tetragonal Ru3 Ti5 (space group #123) / DFT (LDA) / enthalpy of formation -0.60 eV/atom
rhombohedral Ga5 N2 P1 Sb2 (space group #160) / hybrid DFT (HSE06) (remark: doubtful: it includes the strain energy of another functional's geometry) / enthalpy of formation 0.08 eV/atom
rhombohedral Ni1 Sr1 Zn2 (space group #160) / DFT (r2SCAN) / lowest ω_opt(Γ) (< 0 if imaginary) 64.99 1/cm
TiHfSSe3 (space group P3m1), at 0.5 GPa / rVV10 (remark: without LO-TO splitting) / top zone-centre optical mode 307 1/cm